Calculated properties

When C5MoNb2Zr2 (space group R-3m) is calculated with PET-OMat-S (machine-learned potential), the elastic stiffness coefficient c44 is 183.8 GPa, the ν_H is 0.248, the longitudinal wave velocity of the polycrystalline aggregate is 7.977 km s⁻¹, the transverse elastic wave velocity in the polycrystal is 4.615 km s⁻¹ and the Debye temperature from elastic constants is 669.5 K.
When GaAs (space group P63/mmc) (at 8 GPa) is calculated with r²SCAN, the N(E_F) is 0.350 states/eV per atom.